Calculated properties

MgCp2 adsorbed on bare RuAl(110), coverage 1.00 × 10¹⁴ cm⁻², molecular state | r2SCAN+rVV10 (remark: partly dissociated, with a bond stretched by over 18%; at best metastable, as a reacted form is lower in r2SCAN+rVV10) | net Bader charge on the adsorbate: 0.37 e | work function change on adsorption: -0.89 eV
the reaction Ir(hfac)(CO)2(g) + 3/4 AlH3(N(CH3)3)(g) → Ir(s) + 3/4 AlH2(hfac)(g) + 1/2 CF3CHO(g) + 3/4 N(CH3)3(g) + 1/8 C2H4(g) + 2 CO(g), hfac: hexafluoroacetylacetonate | CCSD(T) with measured sublimation enthalpies | reaction enthalpy at 298 K: 0.23 eV
4H-SiC, complex formed by a Sc-for-Si substitution and a Mg-for-Si substitution (ScSi–MgSi), 4H polytype, charge 0, spin 3/2, on the hexagonal site of Si and the quasi-cubic site of Si, about Cs symmetry, nucleus: Mg with 4 C at 2.08 to 2.12 Å, part of the defect, 2.08 Å from the atom with the most spin | HSE06 (remark: the ground state is unsure; the isotropic part lacks core polarization) | principal ²⁵Mg hyperfine value (smallest in size): 8.10 MHz | principal ²⁵Mg hyperfine value (middle in size): 8.75 MHz | principal ²⁵Mg hyperfine value (largest in size): 10.9 MHz
Ti3SiC2 [P6_3/mmc, #194], La-for-Ti substitution (LaTi), lowest-energy inequivalent site | RPBE on r2SCAN geometries (remark: not checked against measurements) | solution energy (against bulk La and bulk Ti): 2.72 eV
bare α-Al2O3(1-102), ordered monolayer of the thiol C18H38S (R-SH → RS* + H*, R = octadecyl, H* on a surface anion), 4.11 molecules per nm², 1 per cell | r2SCAN+rVV10 on rev-vdW-DF2 geometries (remark: not checked against measurements) | reaction energy per molecule (from the uncoated surface and the gas, negative if favourable): -3.14 eV
non-crystalline In-Ga oxide of metal composition In:Ga = 2:1, In atom (with a share of the trapped electrons; neighbours O at 2.13, 2.16, 2.23, 2.31 and 2.45 Å; nearest metal Ga at 2.72 Å; 1.86 Å from the defect) at an O vacancy (charge 0; the missing O was bonded to 2 In and 1 Ga; nearest metals Ga at 1.7 Å, In at 1.9 Å, In at 2.4 Å, In at 3.0 Å and Ga at 3.1 Å) | HSE06 on r2SCAN geometries (remark: such values missed their lab check, which had only other elements; a learned potential made the glass) | quadrupole coupling C_Q of ¹¹⁵In: 337 MHz | field-gradient asymmetry η: 0.36
non-crystalline Ga-Zn oxide of metal composition Ga:Zn = 1:1, Ga atom (bonded to 4 O; 1.78 Å from the defect) at an O vacancy (charge +2; the missing O was bonded to 3 Ga; nearest metals Ga at 1.8 Å, Ga at 1.8 Å, Ga at 2.3 Å, Zn at 3.3 Å and Zn at 3.4 Å) | LAK on r2SCAN geometries (remark: such values missed their lab check; a learned potential made the glass; includes a lasting rearrangement of the glass) | quadrupole coupling C_Q of ⁷¹Ga: 10.1 MHz
transfer of one hydrogen atom from Si2H6* to the surface, leaving SiH3SiH2*, on Co/Si-terminated CoSi(100) with Si preadsorbed at an areal density of 13.7 nm⁻², lateral cell area: 1.17 nm² | r2SCAN+rVV10//rev-vdW-DF2 (remark: the same calculation in rev-vdW-DF2 missed its lab check on clean surfaces' barriers; the slab's lower magnetic state isn't used; it binds differently on the clean surface) | energy of the transition state less that on the clean surface, both relative to the gas: 2.56 eV
amorphous phase of In-Ga-Zn-O with 5:1:3 cation stoichiometry, In atom (bonded to 5 O; 2.30 Å from the defect) at an O vacancy (charge +2; the missing O was bonded to 2 In and 2 Zn; nearest metals In at 2.3 Å, In at 2.5 Å, Zn at 2.5 Å, Zn at 2.7 Å and Zn at 2.8 Å) | r2SCAN (remark: not checked against measurements; a learned potential made the glass; includes a lasting rearrangement of the glass; without the cell's charged background, about 0.2 eV higher per unit of positive charge; with the core hole its sign may differ) | initial-state In 1s binding-energy shift (relative to its element's mean in the defect-free film): 0.62 eV | initial-state In 1s binding-energy shift (relative to the same atom without the defect): 0.39 eV
the gas-phase ligand exchange AlF3 + SnCl4 → AlClF2 + SnCl3F | collision-limit rate theory on CCSD(T)//ωB97X-D3(BJ) (remark: not checked against measurements; no saddle was found, and the real rate may be far lower) | log10 of an upper bound on the rate constant in cm³ molecule⁻¹ s⁻¹ (100 °C, high-pressure limit): -16.4 | log10 of an upper bound on the rate constant in cm³ molecule⁻¹ s⁻¹ (200 °C, high-pressure limit): -14.6 | log10 of an upper bound on the rate constant in cm³ molecule⁻¹ s⁻¹ (300 °C, high-pressure limit): -13.5 | log10 of an upper bound on the rate constant in cm³ molecule⁻¹ s⁻¹ (400 °C, high-pressure limit): -12.6
Ta2C [P-3m1, #164], vacancy-assisted Zr migration, substituting for Ta, as a complex with a vacant Ta site | RPBE on r2SCAN geometries (remark: the same calculation in r2SCAN missed its lab check) | activation energy of diffusion at a fixed vacancy concentration: 3.11 eV
As on In's site near the interface of HfO2 on In-terminated InAs(001), 3.5 Å into the InAs from interface 2, the lower cation-terminated (001) face of InAs against HfO2, at a site bonded to 4 As | HSE06 (remark: one site in one model; shallow levels aren't counted) | stable charge across the gap of InAs: 2 e
cubic In2O3, Pd-for-In substitution (PdIn), indium site having 6 oxygen neighbours, mean distance 2.18 Å, excess of spin-up over spin-down worth 0 μB at charge +1 and 1 μB at charge 0 | HISS (remark: the carrier changes its orbital on the way; such barriers missed their lab check, and real ones can be far lower) | Marcus capture barrier (electron capture at charge +1): 0.02 eV
a 5-atom Bi cluster on bare TiC(100), unreacted with the surface | RPBE (remark: the same calculation in r2SCAN+rVV10 missed its lab check; a larger cell may hold a lower, longer shape) | energy of the heaped or upright form less the flat-lying form: 0.93 eV
clean W(110) surface, band of the in-plane vibration of H bonded to three W (the lower in wavenumber of 2 such; 2 modes per cell) at the reacting site after the step aniline → NHPh* + H* (aniline dissociates at a bond to H), A_cell = 1.1 nm² | PBEsol (remark: not checked against measurements; the product may have lower forms) | infrared intensity (per cell, field normal to the surface): 0.0 km/mol
SiH3Cl adsorbed on Ni-terminated δ-Ni2Si(100) (axes b < a < c) precovered with 5.7 CO per nm², 1.05 nm² cell | r2SCAN+rVV10//rev-vdW-DF2 (remark: the same calculation in rev-vdW-DF2 missed its lab check on clean surfaces; the layer rearranges into a higher form than its reference, and a lower one may exist; it may split as it lands) | adsorption energy (negative if bound): -1.65 eV | change in adsorption energy from the clean surface (positive if weaker): 0.47 eV